First-principles data

formula  space group  case  method  remark  result
fcc Al(111)/CsCl-type NiAl(110) interface  -  written bottom/top, 10:6 surface unit cells matched, mismatch strain up to 0.7%, each crystal twisted by 19° from the previous one (close-packed rows)  DFT-r2SCAN  this method missed its lab check; an idealized interface  work of adhesion (between the lower Al and the upper NiAl) 2.24 J/m²
pseudomorphic In0.5Al0.5As on In0.5Ga0.5As(001)  -  model's 24 Ga atoms bonded to four As in the In0.5Ga0.5As in a stack  PBEsol on HSE06 geometries  atoms' shifts narrowly missed their lab check; one small model of the interface; the alloy is an ordered stand-in  mean initial-state Ga 2p binding-energy shift (relative to the mean line inside the In0.5Ga0.5As) 0.00 eV; lowest initial-state Ga 2p binding-energy shift (relative to the mean line inside the In0.5Ga0.5As) -0.01 eV; highest initial-state Ga 2p binding-energy shift (relative to the mean line inside the In0.5Ga0.5As) 0.01 eV
Sn adatom on pristine freestanding monolayer h-BN  -  -  HSE06+rVV10 on r2SCAN+rVV10 geometries  the same calculation in r2SCAN+rVV10 missed its lab check  binding energy (at its deepest site, against the free atom, positive if bound) 0.53 eV; energy relative to the free atom (at the transition state for passing through) 8.52 eV
PtSi  No. 62  isolated [010] wire in vacuum, 0.86 nm in diameter,, 14 atoms/cell, cell formula Pt7Si7, 300 K, I ∥ wire axis  PBEsol on rescaled r2SCAN geometries  not checked against measurements; partly reconstructed from the ideal cut  ballistic conductance (Fermi level shifted by -0.2 eV) 4.79 G₀; ballistic conductance (Fermi level shifted by -0.1 eV) 3.65 G₀; ballistic conductance (Fermi level shifted by +0.1 eV) 3.10 G₀; ballistic conductance (Fermi level shifted by +0.2 eV) 3.77 G₀
NClBr⁺ formation from gaseous NCl2Br⁺ by neutral loss of Cl  -  -  ωB97M-V//ωB97X-D3(BJ)  not checked against measurements  dissociation energy at 0 K 2.03 eV
homolytic cleavage of the Te–O bond in gaseous TeO  -  -  r2SCAN-D4//ωB97X-D3(BJ)  not checked against measurements  bond dissociation energy at 0 K 3.97 eV
clean surface of InGaZnO4 in the amorphous phase  -  F atom (bonded to Xe, and to Ga of the surface) of intact adsorbed XeF2, surface concentration Γ = 0.86 nm⁻²  r2SCAN on r2SCAN+rVV10 geometries  one small patch, and a learned potential made the glass; at best metastable, as a reacted form is lower  Bader charge of F (ground state) -0.63 e
polar orthorhombic (Pca21) ZrO2 with Sc on 18.8% of the cation sites and compensating vacancies on 4.69% of the O sites  -  stress-free, single Zr26Sc6O61 special quasirandom structure, collective polarization reversal through the nonpolar tetragonal intermediate  DFT-r2SCAN  not checked against measurements; a more distorted form of the stress-free polar phase is lower  switching barrier 18.9 meV per formula unit; energy of the reversed state relative to the start, with the dopants left in place 12.0 meV per formula unit; spontaneous polarization (half the charge switched along c) 38.2 μC/cm²